DFT results

Crystal & Symmetry & Case & Functional & Remark & Result \\
\hline
gas-phase electron-impact dissociative ionization GeO(OH)2 + e⁻ → OH⁺ + GeO(OH) + 2e⁻ & - & - & PBE0-D3(BJ)//ωB97X-D3(BJ) & not checked against measurements & thermochemical threshold energy at 0 K 16.68 eV \\
InGaZnO4 in the amorphous state & - & Zn atom (bonded to 4 O; 3.12 Å from the defect) at interstitial H (charge -1; as a hydroxyl; nearest metals Zn at 2.5 Å, Ga at 2.7 Å, Zn at 2.7 Å, In at 2.8 Å and Zn at 2.8 Å) & r2SCAN & not checked against measurements; a learned potential made the glass; metals trap two of the electrons, and in HSE06 such forms are almost never as stable as charge +1; includes a lasting rearrangement of the glass; without the cell's charged background, about 0.2 eV higher per unit of positive charge; with the core hole its sign may differ & initial-state Zn 1s binding-energy shift (relative to its element's mean in the defect-free film) 0.69 eV; initial-state Zn 1s binding-energy shift (relative to the same atom without the defect) 0.31 eV \\
α-Al2O3 & R-3c & P on Al's site, charge -2, P relaxed off the site, no free-carrier scattering, 1e20 defects/cm³, averaged over directions & HSE06 (partly with r2SCAN force constants) + T-matrix and Boltzmann transport & the same calculation in r2SCAN missed its lab check on dopants that give free carriers & lattice thermal conductivity at 300 K (with only the defect's mass change) 37.2 W/(m K) \\
hydroxylated m-HfO2(-111) slab with 2.3 singly coordinated and 2.3 bridge-bonded OH groups per nm² of surface & - & C atom (in C8H25N4Sn; bonded to 3 H and N; one of 8 alike) of reacted Sn(NMe2)4 (turned into C8H25N4Sn (with H from the slab, on Hf and O)), coverage 0.76 per nm² & PBEsol ΔSCF on r2SCAN+rVV10 geometries & its lab check passed, but had no case like this; other products may be lower & core-level C 1s binding energy (from the vacuum level of the adsorbate-free surface, calibrated to one measured line) 290.49 eV \\
clean (110) surface of tungsten & - & hexafluoroacetylacetone (enol) adsorbed, 1.13 nm² cell & r2SCAN+rVV10 & - & molecular adsorption energy (negative if bound) -3.76 eV \\
amorphous oxide of Ga and Zn in the atomic ratio 2:1 & - & O vacancy holding one H (charge 0; as H on metal; the missing O was bonded to 3 Ga; nearest metals Ga at 1.7 Å, Ga at 1.7 Å, Ga at 2.0 Å, Ga at 3.3 Å and Zn at 3.4 Å) & HSE06 & not checked against measurements; a learned potential made the glass & energy relative to the mean of the two neighbouring charge states (positive if this form is never stable) 0.78 eV \\
CH4 adsorbed on bare Ge(100), with buckled dimers (p(2×2)) & - & coverage 0.78 per nm², intact & r2SCAN+rVV10 & this method missed its lab check & adsorption energy (negative if bound) -0.18 eV \\
α-quartz SiO2 & P3221 & interstitial O next to interstitial O, in its lowest form at each charge & HSEsol & the supercell may bias an open shell's anisotropy; depends on the cell's size; not checked against measurements & lowest principal value of the elastic dipole (positive if it expands the crystal) (charge 0) 2.6 eV; middle principal value of the elastic dipole (positive if it expands the crystal) (charge 0) 8.8 eV; highest principal value of the elastic dipole (positive if it expands the crystal) (charge 0) 14.2 eV \\
clean (0001) surface of ruthenium & - & reaction HfCp(NMe2)3 → C11H22HfN3* + H* (by C-H scission; HfCp(NMe2)3 = (cyclopentadienyl)tris(dimethylamido)hafnium) at a full inhibitor layer of pivalic acid (bound by tBuCOOH → C5H9O2* + ½ H2; 3.8 per nm²), 1.57 nm² cell, gas at 10 Pa & transition-state theory on optB88-vdW//r2SCAN+rVV10 & not checked against measurements; a product has no bond to the surface, and might desorb; assumes that the H is carried off; with estimated vibrations & log10 of the net rate per site in s⁻¹, ignoring competing reactions (150 °C) -21.4; log10 of the net rate per site in s⁻¹, ignoring competing reactions (250 °C) -18.6; log10 of the net rate per site in s⁻¹, ignoring competing reactions (350 °C) -16.7 \\
gas-phase reaction Sn(NMe2)2 → SnH(NMe2) + MeN=CH2 & - & - & r2SCAN-D4//PBE0-D3(BJ) & not checked against measurements; the saddle lies below the separated products & activation enthalpy at 298 K (one step) 130.8 kJ/mol \\
the reaction SiBr2CH3* → CH3* + SiBr2* on Si-terminated C49-TiSi2(021) (axes a < c < b) & - & - & r2SCAN+rVV10//rev-vdW-DF2 & the same calculation in rev-vdW-DF2 missed its lab check; a lower path, on which other bonds change too, may exist & activation barrier from the adsorbed reactant 1.61 eV \\
amorphous SiBCN with 8% H (modelled as Si28B24N54C8H10) & - & one H2O molecule, at one cell's lowest site, centred 1.9 Å from the nearest atom of the undisturbed glass, closest contact O to B 1.61 Å, at rest & r2SCAN+rVV10 & the glass is a bond-switching model; for the intact gas, which may also react with the glass & harmonic wavenumber of the guest with the glass held still (7th highest mode) 450 cm-1; harmonic wavenumber of the guest with the glass held still (8th highest mode) 330 cm-1; harmonic wavenumber of the guest with the glass held still (9th highest mode) 300 cm-1 \\